Computed values

Calculations on interstitial Ni in ZrO2 [Pca21] (with the pure elements as reservoirs) with r²SCAN with HSE06 band edges (remark: a lower state may be missing; not checked against measurements) yield an E_form (EF at midgap) of 2.56 eV and a thermodynamically stable charge state at EF = E_VBM + Eg/2 of 1 e.
Calculations on interstitial O in zinc-blende BP [F-43m] (with the pure elements as reservoirs) with rev-vdW-DF2 with HSE06 band edges (remark: a lower state may be missing; not checked against measurements) yield an E_form (EF at midgap) of -0.11 eV and a thermodynamically stable charge state at EF = E_VBM + Eg/2 of 0.00 e.